DFT results

* indium aluminum zinc oxide (InAlZnO$_4$) (R3m, #160): DFT-PBE E$_f$ -2.01 eV atom⁻¹
* In4Se3S (P3m1): MACE-MPA-0+D3(BJ) (machine-learned potential) E$_f$ -0.53 eV atom⁻¹
* tetratantalum hafnium pentacarbide (R$\bar{3}$m, #166): DFT-r2SCAN (remark: doubtful: it includes the strain energy of another functional's geometry) E$_f$ -0.84 eV atom⁻¹
* tin zinc oxide (Sn$_2$ZnO$_3$) (P4/nmm, #129): rev-vdW-DF2 E$_f$ -1.35 eV atom⁻¹